r2SCAN meta-GGA run on O dangling bond (backed by one Si) with added F near the interface of SiO2 on Si(001) (model 2), 3.8 Å into the a-SiO2 from interface 2 (remark: one site in one model; shallow levels aren't counted; a lower structure may be missing; the passivant doesn't stay bonded at the defect; the defect moves or rebonds away from this site; its depth differs with its charge) finished: stable charge across the gap of Si = -1 e
HSE06 hybrid DFT run on Si dangling bond with two Si back bonds and one O back bond near the Si(001)/HfO2 interface after Br addition, d = 0.5 Å into Si, interface 1: upper Si(001)/HfO2 (remark: one site in one model; shallow levels aren't counted; a lower structure may be missing; the passivant also bonds to other atoms) finished: stable charge across the gap of Si = 0.00 e